[r²SCAN] Pd3In intermetallic (No. 221), (111) face: adsorption energy of H by r2SCAN = -0.63 eV, adsorption energy of CO by r2SCAN = -1.984 eV, adsorption energy of H less that of CO by r2SCAN = 1.36 eV